## Ru(CH2CHCH2)2···HI precursor complex on the gas-phase oxidative-addition pathway to RuH(CH2CHCH2)2I, S = 0
PW6B95-D3(BJ)//ωB97X-D3(BJ) results
remark: not checked against measurements
enthalpy minus the summed enthalpies of the isolated reactants, all at 298 K: -59.3 kJ mol⁻¹

## cubic La2O3, Hf_La center, Wyckoff site 8a, coordination number 6 with O ligands, mean distance 2.45 Å, optimal growth conditions for this dopant, elemental-referenced chemical potentials -0.01 eV (Hf) and -0.21 eV (La)
r2SCAN with HSE06 band edges results
remark: a lower state may be missing; not checked against measurements
formation energy (charge +1, Fermi level at VBM): -3.45 eV
defect formation enthalpy with the Fermi energy at midgap: -0.99 eV

## amorphous indium zinc oxide with an atomic In:Zn ratio of 2:1, O atom (bonded to 2 In and 1 Zn; to 2 In and 2 Zn without the defect; 3.45 Å from the defect) at interstitial H (charge -1; as a hydroxyl; nearest metals Zn at 2.3 Å, In at 2.5 Å, In at 2.7 Å, In at 2.8 Å and In at 2.9 Å)
LAK on r2SCAN geometries results
remark: such values missed their lab check; a learned potential made the glass; it may ionize in a larger cell; metals trap two of the electrons, and in HSE06 such forms are almost never as stable as charge +1
NQCC C_Q for ¹⁷O: 4.68 MHz

## In-Ga-Zn oxide (amorphous, 3:2:1 metal atomic ratio), O atom (neighbours Ga at 1.87 Å (which has 4 O), Zn at 1.91 Å (3 O), In at 2.18 Å (5 O), In at 2.48 Å (6 O); 2.47 Å from the defect) at an O vacancy (charge +2; the missing O was bonded to 2 In, 1 Ga and 1 Zn; nearest metals In at 2.3 Å, In at 2.3 Å, Ga at 2.3 Å, Zn at 2.4 Å and Ga at 3.6 Å), broadening of 1 eV, energy axis shifted so the ZnO peak matches experiment
r2SCAN with a full core hole results
remark: not checked against measurements; a learned potential made the glass; includes a lasting rearrangement of the glass
O K-edge XANES peak height (absolute cross section, peak 1 of 2): 1.50 Mb
absolute height of the 2nd of 2 peaks in the oxygen K-edge absorption spectrum: 0.73 Mb

## 180-degree domain wall lying in (110) in ferroelectric Pca21 Hf0.75Zr0.25O2, with the tetragonal pattern reversed and the polar layers in register, cations ordered with one Zr in each 12-atom cell
r2SCAN+rVV10 results
mean bond distance around Zr atoms in the domain interior: 2.159 Å
mean bond distance around Hf atoms in the domain interior: 2.144 Å
average length of the bonds formed by Hf at the domain boundary: 2.145 Å
average length of the bonds formed by Zr at the domain boundary: 2.157 Å
Zr mean bond length (moving domain wall, transition state): 2.158 Å
Hf mean bond length (moving domain wall, transition state): 2.142 Å

## prereaction complex for gas-phase formation of Ta(CH3S)I4 and HI from TaI5 and CH3SH by protonolysis, S = 0
ωB97M-V//ωB97X-D3(BJ) results
remark: not checked against measurements
enthalpy minus the summed enthalpies of the isolated reactants, all at 298 K: -71.5 kJ mol⁻¹

## reaction Ni(EtCp)2* → Ni(EtCp)* + (EtCp)* on Al-terminated Ni2Al3(10-11)
harmonic transition-state theory on rev-vdW-DF2 results
remark: this method missed its lab check on barriers; DFT didn't follow the whole path; the saddle is mainly another motion than the bond's breaking
decadic logarithm of the forward rate coefficient in s⁻¹ at 200 °C: 5.2
decadic logarithm of the forward rate coefficient in s⁻¹ at 300 °C: 6.6
decadic logarithm of the forward rate coefficient in s⁻¹ at 400 °C: 7.6
log10(k_rev/s⁻¹) at 300 °C, per site at unit coverages: -21.8
log10 of the reactive sticking probability at 300 °C: 0.0

## TaB2 (space group P6/mmm), Mg_i center
PBEsol on r2SCAN geometries results
remark: not checked against measurements; it pushes an atom of B off its site
heat of solution of Mg from bulk magnesium: 9.93 eV